Simulation summary

LDA run on trigonal Fe5Mn (P-3m1, No. 164), Cr dopant on a Fe site (next to 6 Fe and 2 Mn), with 20% chromium (remark: doubtful) finished: density of electronic states g(E) within roughly 0.4 eV on either side of the Fermi level = 1.113 states/eV per atom, near-EF spin polarization = 7.43 %, cell spin magnetic moment = 8.233 μB, max. atomic spin moment ms = 1.969 μB
GGA-PBE run on Ti5Al2C3 (R-3m) finished: density of electronic states g(E) within roughly 0.4 eV on either side of the Fermi level = 0.356 states/eV per atom
MACE-MPA-0 (machine-learned potential) run on tetragonal La4Zn8C4AsP3 (I4mm, No. 107) finished: arithmetic mean of the Voigt and Reuss shear moduli = 32.45 GPa, E_Hill = 86.45 GPa, largest normal-mode wavenumber at the simulation cell's Brillouin-zone center = 425.0 cm^-1, energy relative to the composition-weighted average of Zn2LaCP and Zn2LaCAs in their P4mm forms = -0.992 meV atom⁻¹
optB88-vdW run on rhombohedral ReAgLiI6 (R3, No. 146) finished: max. atomic spin moment ms = 2.257 μB
GGA-PBEsol run on hexagonal CuCo(11-20) surface (P-6m2, No. 187), 4.9 Å thin film finished: WF = 4.57 eV
GGA-PBEsol run on Co2NiSi6 (P-3m1), (11-20) surface, 5.7 Å film finished: average nearest-neighbor distance ⟨dNN⟩ = 2.280 Å, geometric slab thickness excluding atomic radii = 3.834 Å, separation of the closest pair of atoms = 2.265 Å
MACE-MPA-0 (machine-learned potential) run on VCrAs2 (Pmc21), (010) surface, 6.2 Å film finished: surface energy σ = 1.65 J m⁻²
GGA-PBEsol run on PtCoSi4 (R-3m), (11-20) surface, 7.7 Å film finished: density of electronic states g(E) within roughly 0.2 eV on either side of the Fermi level = 0.417 states/eV per atom
PET-OMAD-S+D3(BJ) (machine-learned potential) run on monoclinic hafnium trisulfide (P2_1/m, No. 11), freestanding sheet, 3-layer slab finished: cleavage energy Ecl = 0.62 J m⁻²
GGA-PBEsol run on cubic ZnHg3Te4 (P-43m, No. 215) finished: a-axis lattice constant = 6.404 Å
r²SCAN+rVV10 run on B5P3As2 (Imm2), Ge substituting for P (site 2 of 2), 1 in 9 (remark: doubtful: it includes the strain energy of another functional's geometry) finished: substitutional energy = 2.10 eV
GGA-PBE run on carbon, F substitutional in a sheet, site fraction 1/32 finished: a-axis lattice constant = 2.430 Å, thickness t measured between outermost atomic centres = 2.026 Å, ΔA_atom/A_atom = -2.134 %
r²SCAN run on ZrTiO4 (P2/c), (001) surface, 12.7 Å film finished: CBM depth below vacuum = 3.70 eV
RPBE run on cubic In3AlP4 (P-43m, No. 215), neutral interstitial P, 32 atoms per supercell finished: cell spin magnetic moment = 1 μB, max. atomic spin moment ms = 0.484 μB
PW91 run on beta-silicon nitride (P6_3/m, No. 176), Ga dopant on a Si site, site fraction 1/12 (remark: doubtful: it includes the strain energy of another functional's geometry) finished: substitutional energy = 3.35 eV
GGA-PBEsol run on orthorhombic IrAgCo(100) surface (Imm2, No. 44), 6.7 Å thin film finished: WF = 4.44 eV